DFT results

r2SCAN predicts that the (11-20) surface of YInSnBr6 in P312 (11.1 Å film) has an ionization energy of 6.3 eV.
PET-OMat-S (machine-learned potential) gives intermetallic YSc₂Ir₃ (110) in P4/mmm (9.2 Å thick layer) a surface energy σ of 1.6 J m-2.
HSE06 gives Zr3Fe3NiGe2 in P31m a DOS within ~0.4 eV of EF of 0.405 states/eV per atom, an electron spin polarization in an energy window around EF of -11.37 % and a highest spin magnetic moment among all atomic sites of 3.148 μ_B.
r2SCAN+SOC gives Ca_Al⁰ (site 1 of 5) in intermetallic Ca₂AgAl₇ in P4mm (relative to the pure elements, supercell of 40 atoms) an E_form of 2.1 eV.
PBEsol predicts that Ge_Sn in Ag₂FeSnS₄ (silver iron tin sulfide) in Fmm2 (1 out of 4) has a net μ_spin per cell of 0.000 μ_B and a highest spin magnetic moment among all atomic sites of 3.002 μ_B.
MACE-MPA-0 (machine-learned potential) predicts that Pb_I⁰ (site 1 of 3) in AsI₅Pb₄ in P1̄ (relative to the pure elements, supercell of 30 atoms) has an E_form of 2.3 eV.
HSE12s gives Ti_V in MnV₂O₄ (manganese vanadium oxide) in I4₁/amd (1 out of 8) (remark: not the ground state) a net μ_spin per cell of 35 μ_B and a highest spin magnetic moment among all atomic sites of 4.319 μ_B.
vdW-DF3-opt2 predicts that Ruᵢ⁰ in SrRuP (strontium ruthenium phosphide) in P4/nmm (24-atom simulation cell) has a DOS within ~0.4 eV of EF of 0.538 states/eV per atom.